First-principles data

## In3AlGaP2As3 (Pm)
PBEsol results
remark: doubtful: the gap is so narrow that the bands may be inverted
average electron effective mass: 0.03 m₀

## SrCa2V2O8 (#12)
vdW-DF3-opt2 results
average electron effective mass: 1.92 m₀

## Hg3In2GaTe3I3 (P31m)
r2SCAN+D3(BJ) results
average electron effective mass: 0.14 m₀

## ordered Mg0.4Cd0.3Hg0.3S0.2Se0.8 (#6)
r2SCAN results
average electron effective mass: 0.11 m₀

## orthorhombic perovskite MgTiO3
r2SCAN results
average electron effective mass: 0.98 m₀

## Cs2MoOBr5 (#107)
PBEsol results
average electron effective mass: 1.32 m₀

## GaAl3As2Sb2 (Cm)
r2SCAN results
average electron effective mass: 0.13 m₀

## ordered W0.2Mo0.8S2 (#8), two-dimensional (2D) nanosheet, 2 layers
r2SCAN+D3(BJ) results
average electron effective mass: 0.42 m₀

## Sr2ScBiO6 (#148)
HSEsol results
average electron effective mass: 0.61 m₀

## Tl2Pd3Se4 (#69)
r2SCAN results
average electron effective mass: 0.28 m₀

## Hf3TiS3Se5 (Pm), sheet, 1 layer
rVV10 results
remark: doubtful: the gap is so narrow that the bands may be inverted
average electron effective mass: 0.34 m₀

## MgY2Te4 (#12)
LDA results
remark: doubtful
average electron effective mass: 0.47 m₀

## HfS2 (R-3m), sheet, 1 layer
optB88-vdW results
average electron effective mass: 0.41 m₀

## CdPSe2S (#12)
HSE06+D3 results
average electron effective mass: 0.24 m₀

## CdAlSbSe (R3m)
PBEsol results
average electron effective mass: 0.07 m₀

## Mg12S10TeSe (#5)
LDA results
average electron effective mass: 0.22 m₀

## RbMgBi (#129)
r2SCAN results
average electron effective mass: 0.09 m₀

## Ca4CuAg3Te4F4 (#121)
r2SCAN results
average electron effective mass: 0.26 m₀

## CaMgSe2 (#38)
MS1 results
average electron effective mass: 0.28 m₀

## Y3LuS4Te2 (#5)
HLE17 results
remark: doubtful
average electron effective mass: 0.94 m₀

## HfP2O6F2 (#164)
rev-vdW-DF2 results
average electron effective mass: 0.91 m₀

## ZnIn2Se2S2 (#35)
LDA results
average electron effective mass: 0.14 m₀

## Na2ThF6 (#162)
PBEsol results
average electron effective mass: 0.58 m₀

## ordered LiTa1.75Nb1.25O8 (#1)
r2SCAN results
remark: doubtful
average electron effective mass: 4.04 m₀

## SrMg3C8 (#8)
r2SCAN results
average electron effective mass: 0.53 m₀

## zircon-type HfSiO4
OFR2 results
remark: doubtful
average electron effective mass: 3.22 m₀

## NbSeSI2 (#2)
OFR2 results
average electron effective mass: 1.26 m₀

## ordered Cd0.5Zn0.5Si0.5Ge0.5As2 (#82)
PBEsol results
average electron effective mass: 0.03 m₀

## Ag2ZnIn2S5 (#8)
optPBE-vdW results
remark: doubtful: the gap is so narrow that the bands may be inverted
average electron effective mass: 0.09 m₀

## rutile-type SiO2
r2SCAN results
average electron effective mass: 0.44 m₀
expt.: SiO2 (amorphous): electron mass 0.5 m_e (film, tunnelling effective mass, thermally grown thin oxide, Fowler-Nordheim tunnelling)

## ordered Si0.5Ge1.5C3 (#8)
GFN1-xTB (tight binding) results
average electron effective mass: 0.99 m₀

## ordered Hf0.4Zr0.6S0.2Se1.8 (#8)
r2SCAN+D3(BJ) results
remark: doubtful
average electron effective mass: 0.52 m₀